Calculated properties

compound & symmetry & theory & remark & result & experiment \\
\hline
silicon & - & DFT-LDA & - & zone-center TO phonon frequency 514 cm-1; ω$_{LO}$(Γ) 514 cm-1 & zone-centre TO phonon 520 cm⁻¹ (diamond, degenerate with LO, Raman), zone-centre LO phonon 525.6 cm⁻¹ \\
rock-salt europium selenide & - & AM05 & - & zone-center TO phonon frequency 147 cm-1 & zone-centre TO phonon 127 cm⁻¹ (face centered cubic) \\
rock-salt PbSe & Fm-3m & MS2 & - & zone-center TO phonon frequency 48.1 cm-1 & zone-centre TO phonon 44 cm⁻¹ (300 K) \\
pyrochlore yttrium dititanate & - & r2SCAN+D3 & the highest polar mode's & zone-center TO phonon frequency 549 cm-1 & - \\
rock-salt NaCl & Fm-3m & r2SCAN+rVV10 & - & zone-center TO phonon frequency 184 cm-1 & zone-centre TO phonon 164 cm⁻¹ (approximate, single infrared absorption band) \\
perovskite terbium manganite & - & PBE+D3 & the highest polar mode's & zone-center TO phonon frequency 570 cm-1 & - \\
germanium & - & BLYP & - & zone-center TO phonon frequency 248 cm-1; ω$_{LO}$(Γ) 248 cm-1 & zone-centre TO phonon 298 cm⁻¹ (diamond, 300 K, Raman), zone-centre LO phonon 300.7 cm⁻¹ (diamond, Raman) \\
B2 cesium iodide & - & HSE06 hybrid DFT & - & zone-center TO phonon frequency 48.2 cm-1 & zone-centre TO phonon 62 cm⁻¹ (infrared reflectivity oscillator fit) \\
potassium chloride & - & revPBE & - & zone-center TO phonon frequency 106 cm-1 & zone-centre TO phonon 143 cm⁻¹ (300 K, absorption spectra) \\
pyrochlore neodymium zirconate & - & HSE06 hybrid DFT & the highest polar mode's & zone-center TO phonon frequency 503 cm-1 & - \\
inverse spinel nickel ferrite & Imma, No. 74 & PBEsol+U, on the crystal relaxed again in that, with a U of 3.5 eV on Fe and 6.2 eV on Ni & the highest polar mode's & zone-center TO phonon frequency 662 cm-1 & - \\
cubic tin telluride & - & vdW-DF3-opt2 & too near zero to be told from an imaginary frequency & zone-center TO phonon frequency 9.14 cm-1 & zone-centre TO phonon 3.2 meV (rock salt, 4 K) \\
Cr2O3 & R-3c & HSE06 hybrid DFT & the highest polar mode's & zone-center TO phonon frequency 616 cm-1 & - \\
cadmium telluride & - & PET-OMat, harmonic, on a structure that the potential relaxed and DFT didn't & - & zone-center TO phonon frequency 130 cm-1 & zone-centre TO phonon 140 cm⁻¹ (zincblende, 300 K, FIR reflectivity and Raman) \\
tetragonal BiOI & P4/nmm & r2SCANh & the highest polar mode's & zone-center TO phonon frequency 461 cm-1 & - \\
tetragonal barium molybdate & - & HSEsol & the highest polar mode's & zone-center TO phonon frequency 841 cm-1 & - \\